Calculated properties

compound	symmetry	system	theory	remark	result
bare Mo(110) surface	-	band of the Pt-C stretch of CH3 bonded to two Mo and Pt (mixed with the Pt-C stretch of CH3 bonded to Pt; one mode per cell) at the reacting site after the step Pt(MeCp)Me3 → Pt(MeCp)Me2* + Me*, 1.1 nm² supercell	GGA-PBEsol	such values missed their lab check in r2SCAN+rVV10; other bonds also changed, which the equation doesn't show; the product may have lower forms	harmonic frequency 505 cm^-1
otherwise H-passivated Si(001)-(2×1) surface	-	band of the antisymmetric Si-C stretch of C bonded to four Si (mixed with the Si-Cl stretch of Cl bonded to Si; the lower in wavenumber of 2 such; one mode per cell) at the reacting site after the step SiH2Cl2(g) → SiH2Cl* + Cl* (at the two atoms of one dimer (bare Si and bare C)), 2.4 nm² supercell	r²SCAN+rVV10	the product may have lower forms	harmonic frequency 591 cm^-1; harmonic freq. (deuterated, H → D) 565 cm^-1
InGaZnO4	P2/m	F on O's site next to interstitial F, with its cations ordered, on the O site with 2 Ga + 2 Zn neighbours at a mean 1.99 Å, net spin 1 μB at charge +1 and 0 μB at charge 0	DD-r²SCAN	from an extrapolated curve; such values missed their lab check	E(q = +1, Req of q = 0) − E(q = +1, Req of q = +1) 1.18 eV; electron–phonon coupling strength (Huang–Rhys factor) in charge state +1, from the geometry of charge state 0 44
amorphous In-Ga oxide (In:Ga = 2:1)	-	O atom (bonded to 4 In; 3.64 Å from the defect) at interstitial H (charge -1; as H on metal; nearest metals In at 1.9 Å, In at 2.0 Å, In at 2.3 Å, Ga at 3.2 Å and In at 3.3 Å)	r²SCAN	not checked against measurements; a learned potential made the glass; usually not the lowest form at this charge; without the cell's charged background, about 0.2 eV higher per unit of positive charge; with the core hole its sign may differ	initial-state chemical shift of the O 1s binding energy from its mean in the defect-free film 0.09 eV; initial-state O 1s core-level binding energy shift relative to the same atom in the defect-free structure -0.04 eV
a single Ni adatom on TiN(111), with a full layer of O in the places of the next N	-	-	RPBE	the same calculation in r2SCAN+rVV10 missed its lab check on metal adatoms; an idealized termination	energy change on adsorbing an isolated atom on the surface (negative if bound) -1.913 eV
N dangling bond (backed by two Si and one Ga) near the interface of Si3N4 on the polar faces of Al0.25Ga0.75N	-	1.3 Å into the a-Si3N4 layer from interface 1 with the (0001) metal face of Al0.25Ga0.75N	HSE	one site in one model	M_tot (spin) for charge state -1 0.00 μ_B; length of the shortest bond formed by the N atom, with Si, charge state -1 1.717 Å; q_IAO(N), charge state -1 -1.02 e
amorphous In-Ga-Zn-O (In:Ga:Zn = 1:4:1)	-	O atom (bonded to 3 Ga; 2.69 Å from the defect) at an O vacancy holding one H (charge +1; as H on metal; the missing O was bonded to 1 In, 2 Ga and 1 Zn; nearest metals Ga at 1.8 Å, Zn at 2.1 Å, Ga at 2.3 Å, In at 2.4 Å and Ga at 3.5 Å)	LAK on r²SCAN geometries	such values missed their lab check; a learned potential made the glass	¹⁷O NMR quadrupolar coupling parameter C_Q 4.53 MHz
H-covered (000-1) surface of GaN	-	reaction Zn(C2H5)2(g) + H* → ZnC2H5* + C2H6(g) (exchange with a surface group; the molecule's C atom bonds to the surface group's H atom, and the rest of the molecule stays on the surface) at a surface N atom, θ_H = 0.75 ML, cell area 1.05 nm²	transition-state theory on RPBE//r²SCAN+rVV10	not checked against measurements	log10 of the reaction rate per free site in s⁻¹ from the gas at 1 Torr and 700 °C -5.8; log10 of the reaction rate per free site in s⁻¹ from the gas at 1 Torr and 900 °C -4.7; log10 of the reaction rate per free site in s⁻¹ from the gas at 1 Torr and 1100 °C -3.9
Ga3AlP4	P-43m	Pd on Ga's site, an ordered alloy	r²SCAN	this charge state isn't settled	nearest-neighbour Pd–P distance, charge state +1 2.31 Å; magnitude of the Pd displacement from its lattice site for defect charge +1 0.23 Å; nearest-neighbour Pd–P distance, charge state 0 2.37 Å; magnitude of the Pd displacement from its lattice site for defect charge 0 0.01 Å; nearest-neighbour Pd–P distance, charge state -1 2.35 Å; magnitude of the Pd displacement from its lattice site for defect charge -1 0.15 Å
reaction Cu(acac)* → Cu* + acac* on Al/Cu-terminated η2-CuAl(001) (axes b < c < a)	-	acac: acetylacetonate	RPBE//rev-vdW-DF2	-	forward activation barrier from the adsorbed reactant 0.17 eV
zinc-blende InP	-	Be on the In site complexed with Si on the In site, charge 0, Cs symmetry, local vibrational mode: the 2nd highest of 12 found about its light atoms	HSE06 at r²SCAN's lattice	further local modes may be missing; the cell may be too small	ω_harm (64-site cell, 1 k-point) 456 cm^-1
wurtzite AlN	No. 186	Cr on the Al site, charge +1, spin 1, about C3v symmetry, nucleus: Cr with 4 N at 1.86 to 1.89 Å, part of the defect and with the most spin	PBEsol on HSE06 geometries	not checked against measurements	⁵³Cr quadrupolar coupling constant CQ -0.48 MHz
the aqueous cleavage of the Nb-O bond of NbO(OH)2-ONbO(OH)2 (a cluster model of Nb2O5) by H2O2 (keeping its O-O bond)	-	3 further explicit waters, etchant at 1 mol/L, a path on which the metal first binds the new group	ωB97M-V/C-PCM//B3LYP-D4	this method missed its lab check; includes the metal's uptake of water; the metal may hold too few waters; forms with a further bridge, which can be much lower, were left out	Gibbs free energy of the reactant complex relative to the separated reactants at 25 °C -30.2 kJ/mol; Gibbs free energy change at 25 °C from the separated reactants to the second intermediate, with the bond intact and a new non-water ligand on the metal center -53.2 kJ/mol; Gibbs free energy change at 25 °C from the isolated reactants to the third transition state (transfer of hydrogen) -48.2 kJ/mol
CrF3(s)	R-3c	etch reaction CrF3(s) + H(Me2amd)(g) → CrF2(Me2amd)(g) + HF(g) (Me2amd = N,N'-dimethylacetamidinate)	r²SCAN+rVV10	-	ΔE_rxn per atom removed (overall reaction) 3.42 eV
the aqueous cleavage of the Si-O bond of Si(OSiH3)3-OSiH3 (a cluster model of SiO2) by HF2⁻ with NH4⁺	-	3 further explicit waters, etchant at 1 mol/L, its parts already together, associative path	PBE0-D3(BJ)/SMD//B3LYP-D4	this method missed its lab check; the change with temperature is unreliable	log10 of the pseudo-first-order Eyring rate constant per bond in s⁻¹ at 80 °C and 1 mol/L preassociated etchant 1.8
aqueous cleavage of the Ge-Ge bond of Ge(OH)2-Ge on an edge of a ten-atom cage cut from germanium and capped with H, as on a (100) face (a cluster model of germanium) by F⁻	-	with 3 extra explicit water molecules and 1 M etchant, via an associative route	PBE0-D3(BJ)/SMD//B3LYP-D4	this method missed its lab check	Gibbs free energy of the reactant complex relative to the separated reactants at 25 °C 18.3 kJ/mol; G_rel of the 1st TS (forming Ge–F bond, 25 °C, zero at separated reactants) 70.2 kJ/mol; ΔG of the first intermediate (adduct) vs. separated reactants at 25 °C 47.8 kJ/mol; Gibbs free energy of TS2 (Ge–Ge bond cleavage) relative to the separated reactants at 25 °C 101.1 kJ/mol; free energy of intermediate 2, with the bond cleaved and a new group on the centre, relative to the isolated reactants at 25 °C 94.3 kJ/mol; Gibbs free energy change at 25 °C from the isolated reactants to the third transition state (transfer of hydrogen) 117.9 kJ/mol
the gas-phase protolysis RuH2(O)F2 + H2 → RuH3(O)F + HF	-	-	ωB97M-V//ωB97X-D3(BJ)	this method missed its lab check on transition metals' reaction enthalpies; a species has a lower, rearranged form	ΔHr(T = 298 K) -44.5 kJ/mol; Gibbs free energy of reaction at 100 °C and 1 bar -53.1 kJ/mol; Gibbs free energy of reaction at 200 °C and 1 bar -55.0 kJ/mol; Gibbs free energy of reaction at 300 °C and 1 bar -56.8 kJ/mol; Gibbs free energy of reaction at 400 °C and 1 bar -58.4 kJ/mol
2D heterojunction of monolayer PtSe2 and polar α-In2Se3-structured monolayer Al2Se3	-	cells: 1×1 on 1×1, polar layer: strained to match, dipole toward PtSe2, fourfold side at the interface	rev-vdW-DF2	not checked against measurements	valence band maximum with respect to the top-surface vacuum level -4.939 eV; CBM energy referenced to the top-surface vacuum level -4.526 eV
F-modified Ge(100) (15.6 F atoms/nm² added to the clean p(2×2) buckled-dimer surface)	-	recoil ejection of GeF3 from the surface, single trajectory, recoil energy 3.807 eV, whole GeF3 group kicked along the outward surface normal, 1 Ge–Ge bond to the surface, group's Ge atom 1.12 Å below the topmost atom, 1.28 nm² cell, 0 K	r²SCAN molecular dynamics	-	ΔE_pot at 24.39 fs 0.74 eV; ΔE_pot at 50.54 fs 1.52 eV; ΔE_pot at 79.96 fs 2.16 eV; ΔE_pot at 125.73 fs 2.82 eV; ΔE_pot at 184.57 fs 3.17 eV
m-ZrO2	-	Ga on the Zr site complexed with N on the O site, charge +2, on the O site with 3 Zr at 2.05 to 2.16 Å, atom: Ga with 4 O at 1.89 to 1.99 Å and 1 N at 1.91 Å, part of the defect	PBEsol ΔSCF on r²SCAN geometries	such values missed their lab check, which had only other elements	Ga 2p BE shift referenced to the gallium-on-zirconium defect with charge -1 0.50 eV
bare Co(0001)	-	reacted ZnMe2 (split into CH3Zn (on Co) and CH3 (on Co)), coverage 1.19 per nm²	r²SCAN on r²SCAN+rVV10 geometries	other products may be lower	post-adsorption work function φ 4.67 eV
gaseous carbonyl fluoride (COF2)	-	C atom (bonded to O and 2 F), free molecule	CCSD(T) with a fixed core hole on r²SCAN+rVV10 geometries	-	C 1s BE shift from C with 4 bonded H neighbors in CH4 vapor 8.85 eV
gaseous ScEt3⁻	-	doublet, rearranged, anion of: triethylscandium	ωB97X-D3(BJ)	-	shortest d(Sc–C) 2.241 Å
non-crystalline Ga-Zn oxide of metal composition Ga:Zn = 1:1	-	Zn atom (bonded to 4 O; 3.43 Å from the defect) at an O vacancy holding one H (charge +1; as H on metal; the missing O was bonded to 2 Ga and 1 Zn; nearest metals Ga at 1.8 Å, Ga at 1.9 Å, Zn at 2.6 Å, Zn at 2.9 Å and Ga at 3.3 Å)	HSE06 on r²SCAN geometries	such values missed their lab check; a learned potential made the glass	⁶⁷Zn quadrupolar coupling constant C_Q -30.2 MHz
dissociation of adsorbed ScBr3 into adsorbed ScBr2 and Br on C2H5-precovered Al/Sc-terminated Al3Sc(111) (5.2 C2H5/nm²)	-	1.16 nm² surface supercell	rev-vdW-DF2	this method missed its lab check on clean surfaces' barriers; the layer rearranges into a higher form than its reference, and a lower one may exist; getting through the layer probably has a higher barrier	forward activation barrier from the adsorbed reactant 0.87 eV; saddle-point energy with respect to the gaseous reactant -0.48 eV
SiO2/4H-SiC(1-100)	-	O atom (bonded to 1 C at 1.45 Å and 1 Si at 1.64 Å with an angle of 124°; 3.1 Å from the defect's centre; 1.1 Å into the amorphous SiO2 from the interface) at interstitial H (charge 0; spin moment 1 μB; 0.1 Å into the 4H-SiC from the interface) in a stack	r²SCAN ΔSCF on HSE06 geometries	atoms' shifts narrowly missed their lab check; one small model of the interface; the mean of any spin-split line	oxygen 1s binding energy minus its average over the interior of the amorphous SiO2 lacking the defect -0.51 eV
non-crystalline In-Zn oxide of metal composition In:Zn = 2:1	-	O atom (bonded to 4 In; 2.35 Å from the defect) at an O vacancy (charge 0; the missing O was bonded to 4 In; nearest metals In at 2.0 Å, In at 2.0 Å, In at 2.5 Å, In at 2.6 Å and In at 3.3 Å)	r²SCAN	not checked against measurements; a learned potential made the glass; it may ionize in a larger cell; includes a lasting rearrangement of the glass; with the core hole its sign may differ	initial-state chemical shift of the O 1s binding energy from its mean in the defect-free film 0.58 eV; initial-state O 1s core-level binding energy shift relative to the same atom in the defect-free structure 0.60 eV
pristine W(110)	-	C atom (bonded to 3 H and Si; one of 3 alike) of intact adsorbed SiMe3(NMe2), 0.88 nm⁻² coverage	PBEsol ΔSCF on r²SCAN+rVV10 geometries	not checked against measurements; the hole is probably overscreened in this small cell; a charge-transfer final state, so the main line may lie higher	core-level C 1s binding-energy shift (relative to C bonded to 3 H and Si in gaseous SiMe3(NMe2), after adding the adsorbate-free surface's work function) 0.29 eV
a 6-atom Mg cluster on monolayer 1T-PtSe2	-	lowest heaped or upright form	r²SCAN+rVV10	-	closest Mg···Mg contact within the cluster 2.82 Å; distance to the nearest surface Se atom 2.59 Å; total Hirshfeld spin moment of the cluster 0.0 μ_B; E_adh (vs. isolated cluster at its as-adsorbed geometry, positive if bound) 5.79 eV
the aqueous cleavage of the Ge-Ge bond of Ge(OH)-Ge at a corner of a ten-atom cage cut from germanium and capped with H, as on a (111) face (a cluster model of germanium) by HF2⁻	-	3 further explicit waters, etchant at 1 mol/L, associative path	ωB97M-V/C-PCM//B3LYP-D4	this method missed its lab check; in ωB97M-V/SMD it lies below a neighboring minimum, so is no barrier from that side	Gibbs free energy of TS3 (2 H transfers) relative to the separated reactants at 25 °C 130.7 kJ/mol; G(TS4) − G(separated reactants) for H transfer at 25 °C 142.3 kJ/mol
zinc-blende Si0.5Ge0.5	No. 216	missing Ge atom complexed with interstitial O, an ordered alloy, charge 0, C2v symmetry, atom: the defect's O, with 2 Si as neighbours	r²SCAN	-	single-atom spring constant k_max along the stiffest direction with all other atoms clamped 33.5 eV/Å²; on-site force constant along the intermediate principal axis (all other atoms fixed) 4.86 eV/Å²; self-force constant along the softest principal axis with the rest of the lattice frozen 2.68 eV/Å²
α-Al2O3	R-3c	C on Al's site next to a vacancy of Al, charge 0, spin 1, about C1 symmetry, nucleus: O with 4 Al at 1.86 to 2.04 Å, 9.98 Å from the atom with the most spin	DD-PBE0 on HSE06 geometries	the ground state is unsure	isotropic ¹⁷O hyperfine constant A_iso -14.9 MHz; anisotropic ¹⁷O hyperfine coupling constant b (A∥ = a + 2b) -10.2 MHz; oxygen-17 quadrupole coupling constant (QCC) 3.07 MHz; local spin population from Voronoi analysis 0.114 electrons